DFT results

Pt4NiGa (Cmmm), spins alternating (110) planes by PBEsol → density of electronic states g(E) within roughly 0.4 eV on either side of the Fermi level 0.881 states/eV per atom, largest atomic spin magnetic moment 0.203 μB, total energy minus that of the run with ferromagnetic starting moments 7.26 meV per Ni atom